SiH4(ads) → SiH3(ads) + H(ads) on Mo(110) at a (CH3)3CN precoverage of 1.7 nm⁻², 1.75 nm² surface supercell by RPBE//rev-vdW-DF2 (remark: no saddle was found on the path; the clean surface's value is doubtful; the clean surface's cell may differ in width; the top lies below the separated reactants or products) → peak energy shift ΔE_peak vs. the clean surface (proposed path, gas-referenced energies) -0.07 eV